Q: What does the study of a defect (r2SCAN+rVV10, against HSE06's band edges) give for a cobalt-on-bismuth substitution (Co_Bi) in Bi2SrO4 (C2/m)?
A: The defect formation energy (DFE) with E_F at the center of the band gap, under defect-favoring growth conditions is 1.24 eV.

Q: What does the study of a defect (r2SCAN, against HSE06's band edges) give for interstitial Si in Sm3Cu3Sb4 (I-43d)?
A: The defect formation energy (DFE) with E_F at the center of the band gap, under defect-favoring growth conditions is 3.50 eV and the midgap interstitial formation energy E_form relative to the elemental phase is 3.15 eV.

Task: estimate the the study of a defect (r2SCAN, against HSE06's band edges) result for a silver-on-copper substitution (Ag_Cu) in HgCu2GeSeS3 (Cm).
Answer: defect formation energy (DFE) with E_F at the center of the band gap, under defect-favoring growth conditions 0.07 eV

Task: estimate the the study of a defect (r2SCAN+rVV10, against HSE06's band edges) result for a bismuth-on-tellurium substitution (Bi_Te) in B3 magnesium telluride.
Answer: defect formation energy (DFE) with E_F at the center of the band gap, under defect-favoring growth conditions 1.12 eV

Task: estimate the the study of a defect (r2SCAN, against HSE06's band edges) result for copper in an interstitial position (Cu_i) in Mg2GeO4 (magnesium orthogermanate) (Fd-3m).
Answer: defect formation energy (DFE) with E_F at the center of the band gap, under defect-favoring growth conditions 4.29 eV and Cu_i formation energy (E_F at midgap, elemental Cu reference) 4.29 eV

Q: What does the study of a defect (r2SCAN, against HSE06's band edges) give for cobalt in an interstitial position (Co_i) in ZrO2 (zirconia) (P42/nmc)?
A: The defect formation energy (DFE) with E_F at the center of the band gap, under defect-favoring growth conditions is 2.14 eV and the midgap interstitial formation energy E_form relative to the elemental phase is 2.14 eV.

Q: What does the study of a defect (r2SCAN+rVV10, against HSE06's band edges, with one trapped carrier's self-interaction removed) give for Li on Mg's site in Mg4TeSe2S (P-4m2)?
A: The defect formation energy (DFE) with E_F at the center of the band gap, under defect-favoring growth conditions is 0.33 eV.

Q: What does the study of a defect (r2SCAN+rVV10, against HSE06's band edges) give for a titanium-on-indium substitution (Ti_In) in ordered In0.25Al0.75Sb (P-43m)?
A: The defect formation energy (DFE) with E_F at the center of the band gap, under defect-favoring growth conditions is 1.71 eV.

Q: What does the study of a defect (r2SCAN, against HSE06's band edges) give for a copper-on-tin substitution (Cu_Sn) in SnBa3O4 (Pmn21)?
A: The defect formation energy (DFE) with E_F at the center of the band gap, under defect-favoring growth conditions is 1.18 eV.

Q: What does the study of a defect (r2SCAN+rVV10, against HSE06's band edges) give for a carbon-on-nitrogen substitution (C_N) in W(N3)6 (tungsten hexaazide) (P-3)?
A: The defect formation energy (DFE) with E_F at the center of the band gap, under defect-favoring growth conditions is 0.62 eV.

Q: What does the study of a defect (r2SCAN, against HSE06's band edges) give for Be on B's site in SiB3 (Imma)?
A: The defect formation energy (DFE) with E_F at the center of the band gap, under defect-favoring growth conditions is 2.52 eV.

Q: What does the study of a defect (r2SCAN+rVV10, against HSE06's band edges) give for a magnesium-on-indium substitution (Mg_In) in CuAu-ordered In0.5Ga0.5Sb (P-4m2)?
A: The defect formation energy (DFE) with E_F at the center of the band gap, under defect-favoring growth conditions is 0.39 eV.